Q: What does r2SCAN+rVV10 give for polar orthorhombic ZrO2 (space group Pca2_1) with 6.25% of the cations replaced by Ba and 6.25% by W (stress-free, one quasi-random Zr28Ba2W2O64 cell, uniform polarization reversal through the tetragonal structure) (remark: this method missed its lab check; probably an upper bound; the tetragonal structure is distorted; real films switch at far lower fields)?
A: The intrinsic coercive field from the path's steepest slope (forward) is 8.1 MV/cm and the intrinsic coercive field from the path's steepest slope (backward) is 9.4 MV/cm.